DFT results

According to BLYP, rock salt lanthanum monoarsenide in Fm$\bar{3}$m ((110) in-plane biaxial strain of -1.5%) (remark: doubtful: so small a gap may close between the k-points) has a calculated band gap of 0.03 eV.